beta-silicon nitride, Ti_Si–C_N pair, charge -1, on the N site with 3 Si at 1.73 to 1.74 Å, atom: N with 2 Si at 1.68 to 1.69 Å and 1 Ti at 1.91 Å, 1.9 Å from the defect | r2SCAN | Bader charge of N (ground state) -2.10 e | change in the Bader charge of N (from the perfect crystal) 0.21 e
low-cristobalite SiO2(101) carrying 4.9 single (non-geminal) silanols per nm², reaction O-H* + MoO2Cl2 → O-MoO2Cl* + HCl at a full inhibitor layer of (dimethylamino)trimethylsilane (bound by SiMe3(NMe2) + H* → SiC3H9* + C2H7N; 2.5 per nm²), less one molecule per cell,, surface cell area 1.63 nm², p = 10 Pa | transition-state theory on HSE06-D3(BJ)//r2SCAN+rVV10 (remark: not checked against measurements; with estimated vibrations) | Arrhenius activation energy of the reaction from the adsorbed state (400 °C) 0.85 eV | log10 of the rate constant of the reaction from the adsorbed state in s⁻¹ (400 °C) 6.8 | log10 of the reverse rate constant in s⁻¹ (400 °C) 10.2 | log10 of the reaction probability per collision (400 °C) -5.1
gas-phase reaction Zr(SiCl3)(NMe2)3 → Zr(NMe2)3 + SiCl3 | PBE0-D3(BJ) | Zr-Si distance to the leaving ligand in the reactant 2.754 Å | total Wiberg-Mayer bond order to the leaving ligand 0.67 | relaxed force constant of the bond that breaks 97 N/m | Bader charge on the leaving ligand in the reactant -0.64 e | electronic dissociation energy to unrelaxed fragments 342 kJ/mol
alpha-alumina [R-3c, rhombohedral], N_O–F_O pair, energetically preferred configuration in each charge state | HSE06 (remark: not checked against measurements) | relaxation volume (charge 0) 4.0 Å³ | slope of the formation energy with tensile biaxial strain in the (001) plane (charge 0) -98 meV/% | slope of the formation energy with tensile strain under uniaxial stress along [100] (charge 0, minimum over orientations) -59 meV/% | slope of the formation energy with tensile strain under uniaxial stress along [100] (charge 0, maximum over orientations) -7 meV/%
gaseous Mo(O)Et⁺, singlet, rearranged, cation of: ethyloxomolybdenum | PBE0-D3(BJ)//ωB97X-D3(BJ) (remark: a ground state's spin is unsure) | electronic energy of the triplet relative to the singlet -0.12 eV
reaction Rh(EtCp)(chd)* → Rh(cyclo[CH2CHCHCHCHCH])(EtCp)* + H* on Rh(211), chd: 1,3-cyclohexadiene | optB88-vdW//rev-vdW-DF2 (remark: the same calculation in rev-vdW-DF2 missed its lab check; further bonds break past the saddle) | activation barrier from the adsorbed reactant 0.63 eV | energy of the transition state relative to the gas-phase reactant -2.93 eV
wurtzite-structure GaN with 33.3% of its cation sites occupied by Lu, (0001) film, in-plane biaxial strain 0%, a single quasi-random Ga32Lu16N48 configuration | r2SCAN+rVV10 (remark: not checked against measurements) | electromechanical coupling kt² 10.7 %
an isolated pair of neutral Ti and Co atoms, lowest electronic state found | scalar-relativistic r2SCAN | energy of the next electron configuration found above the lowest (0.4 Å apart) 0.67 eV | energy of the next electron configuration found above the lowest (0.45 Å apart) 0.19 eV | energy of the next electron configuration found above the lowest (0.5 Å apart) 0.02 eV | energy of the next electron configuration found above the lowest (0.7 Å apart) 0.67 eV | energy of the next electron configuration found above the lowest (0.8 Å apart) 0.57 eV | energy of the next electron configuration found above the lowest (0.9 Å apart) 0.50 eV
amorphous InGaZnO4 of low density (5.53 g/cm³), O atom (bonded to 1 In, 1 Ga and 1 Zn; 3.84 Å from the defect) at interstitial H (charge -1; as a hydroxyl; nearest metals In at 2.5 Å, In at 2.7 Å, Ga at 2.9 Å, In at 3.0 Å and Ga at 3.0 Å) | r2SCAN (remark: not checked against measurements; a learned potential made the glass; it may ionize in a larger cell; metals trap two of the electrons, and in HSE06 such forms are almost never as stable as charge +1; without the cell's charged background, about 0.2 eV higher per unit of positive charge; with the core hole its sign may differ) | initial-state O 1s binding-energy shift (relative to its element's mean in the defect-free film) -0.20 eV | initial-state O 1s binding-energy shift (relative to the same atom without the defect) -0.09 eV
SiI3OCH(CH3)2* on Si-terminated C54-TiSi2(111) | rev-vdW-DF2 (remark: this method missed its lab check) | adsorption energy (negative if bound) -0.84 eV | formation energy (against CH4(g), H2O(g), SiH4(g), HI(g) and H2(g)) -1.67 eV
otherwise clean Si(001)-(2×1) with rebonded SB step edges, reaction CH3* + H* → CH4(g) (recombinative desorption) at the two atoms of the upper terrace's last dimer (Si-CH3 and Ge-H), lateral cell area of 4.73 nm² | transition-state theory on RPBE//r2SCAN+rVV10 (remark: r2SCAN+rVV10 missed its lab check on barriers; a structure isn't fully relaxed; the steps were kept buckled, though a level form with spins is lower in some methods) | log10 of the rate constant of crossing the barrier in s⁻¹ (400 °C) -3.4 | log10 of the rate constant of crossing the barrier in s⁻¹ (600 °C) 0.5 | log10 of the rate constant of crossing the barrier in s⁻¹ (800 °C) 3.0 | log10 of the rate constant of crossing the barrier in s⁻¹ (1000 °C) 4.6
(Sc, Ta):ZrO2, antipolar orthorhombic Pbca, Sc/(all cations) = 6.25%, Ta/(all cations) = 6.25%, unstressed, disorder represented by a single Zr28Sc2Ta2O64 quasirandom cell | PBEsol (remark: not checked against measurements) | energy relative to the polar Pca21 phase -10.4 meV per formula unit
process e⁻ + Rh(NH2)3 → Rh(NH2)2 + NH2⁻ (dissociative attachment, gas phase) | PBE0-D3(BJ)//ωB97X-D3(BJ) (remark: not checked against measurements) | thermochemical threshold energy at 0 K 2.32 eV
the gas-phase dissociative electron attachment e⁻ + TeEtCl → TeCl⁻ + C2H5 | CCSD(T)//ωB97X-D3(BJ) (remark: not checked against measurements) | thermochemical threshold energy at 0 K -0.14 eV
scission of chemisorbed CH2C(CH2)C(CH)CH into adsorbed CH2C(CH2)CCH and adsorbed CH on CsCl-type RuSi(110) with Ru/Si termination | harmonic transition-state theory on RPBE//rev-vdW-DF2 (remark: the surface itself rearranges) | log10 of the forward rate constant in s⁻¹ (200 °C) 1.9 | log10 of the forward rate constant in s⁻¹ (300 °C) 3.9 | log10 of the forward rate constant in s⁻¹ (400 °C) 5.3 | log10 of the backward rate constant in s⁻¹ (300 °C, per site at unit coverages) 9.9
InAs (F-43m) with C replacing 3.7% of the As atoms (6.6×10²⁰ cm⁻³), ordered neutral dopants, r2SCAN+rVV10 lattice parameters of the pristine host, spin-orbit coupling neglected | TASK on r2SCAN geometries (remark: not checked against measurements) | Fermi level below the valence band edge (undoped host with as many holes in rigid bands) 0.210 eV | density of states at the Fermi level (undoped host with as many holes in rigid bands) 4.9e+21 per eV per cm³
gaseous MoCl(NH2), name: amidochloromolybdenum | PBE0-D3(BJ)//ωB97X-D3(BJ) (remark: not checked against measurements) | vertical ionization energy 8.07 eV | adiabatic ionization energy 7.66 eV | vertical electron affinity 0.62 eV
5-monolayer MoS2 film with AbA BaB AbA BaB AbA stacking order, site letters run upward through the stack, cations lowercase and anions uppercase | rev-vdW-DF2 (remark: not checked against measurements) | valence band maximum relative to the vacuum above -5.553 eV | conduction band minimum relative to the vacuum above -4.613 eV
bare TiN(100) surface, bis(cyclopentadienyl)ruthenium adsorbed on a full inhibitor layer of butanal (bound by butanal → C4H7O* + ½ H2; 5.6 per nm²), less one molecule per cell,, slab cell with a surface area of 1.78 nm² | r2SCAN+rVV10 (remark: not checked against measurements) | molecular adsorption energy (negative if bound) -0.65 eV
monoclinic ZrO2 [P21/c], Si on Zr's site, charge +1, spin 1/2, about C1 symmetry, nucleus: Zr with 7 O at 2.04 to 2.30 Å, 3.51 Å from the atom with the most spin | DD-PBE0 on HSE06 geometries (remark: the isotropic part lacks core polarization) | axial ⁹¹Zr hyperfine coupling b (A∥ = a + 2b) -0.34 MHz
CH3C(O)NC(ads) → CH2C(O)NC(ads) + H(ads) on the Ru(10-15) surface | harmonic transition-state theory on optB88-vdW//rev-vdW-DF2 (remark: the same calculation in rev-vdW-DF2 missed its lab check on barriers) | log10 of the forward rate constant in s⁻¹ (200 °C) 8.0 | log10 of the forward rate constant in s⁻¹ (300 °C) 8.8 | log10 of the forward rate constant in s⁻¹ (400 °C) 9.3 | log10 of the backward rate constant in s⁻¹ (300 °C, per site at unit coverages) 6.8
α-AlF3(01-12) + 1 AlF3, ligand transfer F* + AlCl(CH3)2 → CH3* + AlFCl(CH3), which hands CH3 to the added Al atom (originally bonded to 5 F; already with 2 CH3 in place of as many F), A = 1.92 nm² per surface cell | HSE06-D3(BJ)//r2SCAN+rVV10 (remark: r2SCAN+rVV10 missed its lab check on barriers; a higher saddle may lie on the way; other bonds change too) | reverse barrier (from the adsorbed products) 1.25 eV | overall barrier (largest rise from any state to a later one, desorption included) 2.36 eV
the reaction CH3NCH2* + O* → CH3NCH* + OH* on W(110) | r2SCAN+rVV10//rev-vdW-DF2 (remark: not checked against measurements) | reaction energy (each species adsorbed separately) 0.51 eV
the gas-phase oxidative addition Rh(MeCp) + H2 → RhH2(MeCp) | ωB97M-V//ωB97X-D3(BJ) (remark: this method missed its lab check on transition metals' reaction enthalpies) | reaction enthalpy at 298 K -114.7 kJ/mol | Gibbs energy of reaction at 100 °C and 1 bar -64.0 kJ/mol | Gibbs energy of reaction at 200 °C and 1 bar -50.1 kJ/mol | Gibbs energy of reaction at 300 °C and 1 bar -36.2 kJ/mol | Gibbs energy of reaction at 400 °C and 1 bar -22.2 kJ/mol
B in place of one Si atom 3.8 Å below the Co/Si-terminated CoSi2(110) surface | rev-vdW-DF2 (remark: this method missed its lab check on pure metals) | substitution energy (B taken from gaseous BH3 minus 3/2 H2, Si returned to solid Si) 0.32 eV
the aqueous oxidation of the Ge-Si bond of GeH(SiH3)F-SiH3 (a cluster model of SiGe) by HO2⁻, 3 further explicit waters, etchant at 1 mol/L, multistep oxidation | ωB97M-V/SMD//B3LYP-D4 (remark: this method missed its lab check; the vibrations don't confirm a saddle) | electronic energy of the second transition state relative to the separated reactants (Si-O forms and Ge-O breaks) -44.2 kJ/mol
an O vacancy in amorphous In-Zn oxide (In:Zn = 1:1), mean over sites | HSE06 (relaxed in HSE06) + transition-state theory with r2SCAN prefactors (remark: a learned potential made the glass; not checked against measurements) | log10 of the lowest-barrier hop's rate per second (charge +2, the vacancy moves, at 100 °C) 4.7 | log10 of the lowest-barrier hop's rate per second (charge +2, the vacancy moves, at 250 °C) 6.9 | log10 of the lowest-barrier hop's rate per second (charge +2, the vacancy moves, at 400 °C) 8.3
hafnium oxide (HfO2) [Pca2_1, orthorhombic], point defect C_O, charge -1, spin 1/2, on the O site with 4 Hf at a mean 2.18 Å, about C1 symmetry, nucleus: Hf with 6 O at 2.09 to 2.31 Å and 1 C at 2.21 Å, 2.21 Å from the atom with the most spin | DD-PBE0 on HSE06 geometries (remark: the electron may be partly the host's own; the isotropic part lacks core polarization) | isotropic ¹⁷⁷Hf hyperfine coupling a 81.1 MHz | axial ¹⁷⁷Hf hyperfine coupling b (A∥ = a + 2b) 11.5 MHz
N_O defect in a-In-Ga-O (In/Ga = 3/1), at an O site with original bond lengths of 1.84 and 1.88 Å (Ga–O) and 2.18 Å (In–O), E_F at the CBM, relative to ½N2 and ½O2 | HSE06 (remark: a learned potential made the glass; not checked against measurements, and a related check on crystals missed; a single hole may be bound too weakly; one site in one model) | formation energy (charge 0) 4.78 eV
single N-for-O substitution in an amorphous oxide with cation composition In:Ga:Zn = 3:1:1, site: O, original coordination: 4 In (2.10, 2.18, 2.23, 2.40 Å) | HSE06 (remark: a learned potential made the glass; not checked against measurements, and a related check on crystals missed; the RPA puts such levels lower in energy; one site in one model) | transition level below conduction band (+1/-1) 1.10 eV
(332)[1-10] symmetric tilt grain boundary in C11b WSi2 | PBEsol + Landauer transport (remark: the same calculation in r2SCAN missed its lab check on pure metals' clean boundaries; sensitive to the cell, as the crystal has few channels) | specific resistance 28.6 fΩ m² | mean electron reflection probability 80.4 % | Landauer conductance per area 0.02813 ×10¹⁵ S/m²
the gas-phase dissociation CuCp(thf) → Cu(thf) + Cp, thf: tetrahydrofuran | B2GP-PLYP-D3(BJ)//ωB97X-D3(BJ) (remark: not checked against measurements) | bond dissociation energy at 0 K 3.23 eV